Simulation summary

Y$_2$Ga$_3$N$_5$ (No. 71) by PET-MAD-S 1.6 (machine-learned potential) → volume 11.7 Å^3/atom